Simulation summary

Within PET-OMAD-S+D3(BJ) (machine-learned potential), Hg2ZnSTe2 (space group #119) is found to have a Hill-averaged shear modulus G_H of 14.74 GPa, an E_Hill of 40.52 GPa, an elastic stiffness constant C11 of 83.10 GPa, an elastic stiffness constant C12 of 31.72 GPa, an elastic stiffness constant C13 of 47.74 GPa and an elastic stiffness constant C33 of 64.28 GPa.
Within PET-OMat-S (machine-learned potential), VRu3Ge2 (space group #123) is found to have a Hill-averaged shear modulus G_H of 77.13 GPa, an E_Hill of 206.4 GPa, an elastic stiffness constant C11 of 326.1 GPa, an elastic stiffness constant C12 of 135.3 GPa, an elastic stiffness constant C13 of 166.8 GPa and an elastic stiffness constant C33 of 329.5 GPa.
Within HSE, ZnCd5S5Se (space group #3) is found to have a Hill-averaged shear modulus G_H of 20.14 GPa, an E_Hill of 54.34 GPa, a mixing energy relative to Zn6S5Se and Cd6S5Se in the C222 structure of 5.462 meV per atom, a Poisson's ratio (Hill) of 0.349, an aggregate compressional wave velocity V_P of 4.255 km/s and a shear sound speed (polycrystalline) of 2.049 km/s.
Within MACE-MPA-0+D3(BJ) (machine-learned potential), InAl2Ga2Sb5 (space group #44) is found to have a Hill-averaged shear modulus G_H of 23.81 GPa, an E_Hill of 62.33 GPa, a maximum zone-centre vibrational frequency of the computational cell of 301.0 1/cm, a mixing energy relative to InAl4Sb5 and InGa4Sb5 in the Imm2 structure of -0.766 meV per atom, a Poisson's ratio (Hill) of 0.309 and an empirical Vickers hardness estimate of 3.596 GPa.
Within GGA-PBEsol, Cd3Zn3Te3SSe2 (space group #8) is found to have a Hill-averaged shear modulus G_H of 19.43 GPa, an E_Hill of 51.68 GPa, a mixing energy relative to Cd3Zn3S4Se2 and Cd3Zn3Te4Se2 in the Cm structure of 18.57 meV per atom, a Poisson's ratio (Hill) of 0.330, an aggregate compressional wave velocity V_P of 3.687 km/s and a shear sound speed (polycrystalline) of 1.858 km/s.
Pt6Cu8SnPb (space group P-1) was studied in SevenNet-l3i5 (machine-learned potential), where its Hill-averaged shear modulus G_H equals 35.01 GPa, its E_Hill equals 97.12 GPa, its maximum zone-centre vibrational frequency of the computational cell equals 199.8 1/cm, its mixing energy relative to Pt3Cu4Sn and Pt3Cu4Pb in the C2/m structure equals 0.924 meV per atom, its Poisson's ratio (Hill) equals 0.387 and its aggregate compressional wave velocity V_P equals 3.666 km/s.
Within PET-OMat-S (machine-learned potential), Co2Zn2Ga (space group #127) is found to have a Hill-averaged shear modulus G_H of 55.13 GPa, an E_Hill of 144.5 GPa, an elastic stiffness constant C11 of 201.5 GPa, an elastic stiffness constant C12 of 126.2 GPa, an elastic stiffness constant C13 of 85.51 GPa and an elastic stiffness constant C33 of 165.7 GPa.
Within r²SCAN+D3(BJ), Sb2Te2Se3 (space group #12) is found to have a Hill-averaged shear modulus G_H of 9.74 GPa, an E_Hill of 23.55 GPa, a maximum zone-centre vibrational frequency of the computational cell of 227.3 1/cm and a Poisson's ratio (Hill) of 0.208.
Ti3MoRh2 (space group #164) was studied in PET-OMat-S (machine-learned potential), where its Hill-averaged shear modulus G_H equals 80.48 GPa, its E_Hill equals 210.9 GPa, its elastic stiffness constant C11 equals 287.0 GPa, its elastic stiffness constant C12 equals 129.8 GPa, its elastic stiffness constant C13 equals 139.2 GPa and its elastic stiffness constant C33 equals 277.7 GPa.
Ag3Al5 (space group #123) was studied in PET-OMat-S (machine-learned potential), where its Hill-averaged shear modulus G_H equals 23.26 GPa, its E_Hill equals 63.71 GPa, its elastic stiffness constant C11 equals 119.6 GPa, its elastic stiffness constant C12 equals 57.49 GPa, its elastic stiffness constant C13 equals 65.89 GPa and its elastic stiffness constant C33 equals 115.0 GPa.
Within GGA-PBEsol, Ga5PAs3Sb (space group R3m) is found to have a Hill-averaged shear modulus G_H of 39.41 GPa, an E_Hill of 98.72 GPa, an elastic stiffness constant C11 of 123.7 GPa, an elastic stiffness constant C12 of 41.80 GPa, an elastic stiffness constant C13 of 32.63 GPa and an elastic stiffness constant C33 of 136.8 GPa.
Within PET-OMat-S (machine-learned potential), LiAgPbMnCl6 (space group R3) is found to have a Hill-averaged shear modulus G_H of 9.19 GPa, an E_Hill of 24.83 GPa, a maximum zone-centre vibrational frequency of the computational cell of 235.8 1/cm, a mixing energy relative to Ag2PbMnCl6 and Li2PbMnCl6 in the R-3 structure of 1.293 meV per atom, a Poisson's ratio (Hill) of 0.350 and an aggregate compressional wave velocity V_P of 3.235 km/s.
BaMg5Ga2 (space group #71) was studied in PET-MAD-S 1.6 (machine-learned potential), where its Hill-averaged shear modulus G_H equals 24.67 GPa, its E_Hill equals 60.53 GPa, its Poisson's ratio (Hill) equals 0.227, its aggregate compressional wave velocity V_P equals 4.607 km/s, its shear sound speed (polycrystalline) equals 2.739 km/s and its Debye temperature from elastic constants equals 308.2 K.
Within PET-MAD-S 1.6+D3(BJ) (machine-learned potential), B4TeSe3S4 (space group #1) is found to have a Hill-averaged shear modulus G_H of 7.78 GPa, an E_Hill of 19.30 GPa, a maximum zone-centre vibrational frequency of the computational cell of 939.2 1/cm and a Poisson's ratio (Hill) of 0.241.
Within SevenNet-l3i5 (machine-learned potential), Zr5TiGa2C2 (space group Amm2) is found to have a Hill-averaged shear modulus G_H of 46.42 GPa, an E_Hill of 123.3 GPa, a maximum zone-centre vibrational frequency of the computational cell of 530.5 1/cm, a mixing energy relative to Ti3GaC and Zr3GaC in the Cmcm structure of 4.347 meV per atom, a Poisson's ratio (Hill) of 0.328 and an aggregate compressional wave velocity V_P of 5.341 km/s.
Ta4NbMo2 (space group Cmmm) was studied in PET-MAD-S 1.6 (machine-learned potential), where its Hill-averaged shear modulus G_H equals 77.65 GPa, its E_Hill equals 204.9 GPa, its maximum zone-centre vibrational frequency of the computational cell equals 331.6 1/cm, its mixing energy relative to Ta4Nb3 and Ta4Mo3 in the P6/mmm structure equals -1.477 meV per atom, its Poisson's ratio (Hill) equals 0.320 and its aggregate compressional wave velocity V_P equals 4.643 km/s.
Within PET-OMat-S (machine-learned potential), CdSnZn2Te4 (space group #82) (remark: doubtful: the cell is unstable against strain in DFT) is found to have a Hill-averaged shear modulus G_H of 6.96 GPa, an E_Hill of 19.56 GPa, an elastic stiffness constant C11 of 47.05 GPa, an elastic stiffness constant C12 of 29.57 GPa, an elastic stiffness constant C13 of 28.70 GPa and an elastic stiffness constant C33 of 40.77 GPa.
Within PET-OMAD-S (machine-learned potential), Sc6SiSe3S2 (space group #12) is found to have a Hill-averaged shear modulus G_H of 53.31 GPa, an E_Hill of 132.8 GPa, a Poisson's ratio (Hill) of 0.246, an aggregate compressional wave velocity V_P of 5.994 km/s, a shear sound speed (polycrystalline) of 3.481 km/s and a Debye temperature from elastic constants of 432.2 K.
Within GGA-PBEsol, Mg2AgInS4 (space group #121) is found to have a Hill-averaged shear modulus G_H of 16.70 GPa, an E_Hill of 45.83 GPa, an elastic stiffness constant C11 of 73.73 GPa and an elastic stiffness constant C12 of 55.29 GPa.
Within MACE-MPA-0 (machine-learned potential), Mg2ZnHgSSe3 (space group #6) is found to have a Hill-averaged shear modulus G_H of 17.10 GPa, an E_Hill of 45.84 GPa, a maximum zone-centre vibrational frequency of the computational cell of 305.8 1/cm, a mixing energy relative to Mg3HgSSe3 and Zn3HgSSe3 in the Pm structure of -11.34 meV per atom, a Poisson's ratio (Hill) of 0.340 and an aggregate compressional wave velocity V_P of 3.912 km/s.
Within SevenNet-0 (machine-learned potential), Zr3B4 (space group Immm) is found to have a Hill-averaged shear modulus G_H of 72.71 GPa, an E_Hill of 192.1 GPa, a Poisson's ratio (Hill) of 0.321, an aggregate compressional wave velocity V_P of 6.717 km/s, a shear sound speed (polycrystalline) of 3.449 km/s and a Debye temperature from elastic constants of 498.2 K.
Within PET-OMat-S+D3(BJ) (machine-learned potential), Sn2GeS2Se4 (space group C2/m) is found to have a Hill-averaged shear modulus G_H of 18.76 GPa, an E_Hill of 48.15 GPa and a Poisson's ratio (Hill) of 0.283.
MgCdZnSe3 (space group #156) was studied in PET-OMAD-S (machine-learned potential), where its Hill-averaged shear modulus G_H equals 16.83 GPa, its E_Hill equals 45.59 GPa, its elastic stiffness constant C11 equals 78.91 GPa, its elastic stiffness constant C12 equals 40.86 GPa, its elastic stiffness constant C13 equals 35.27 GPa and its elastic stiffness constant C33 equals 88.72 GPa.
NiAuIn4 (space group #123) was studied in PET-OMat-S (machine-learned potential), where its Hill-averaged shear modulus G_H equals 26.81 GPa, its E_Hill equals 69.99 GPa, its elastic stiffness constant C11 equals 95.03 GPa, its elastic stiffness constant C12 equals 39.87 GPa, its elastic stiffness constant C13 equals 44.71 GPa and its elastic stiffness constant C33 equals 90.10 GPa.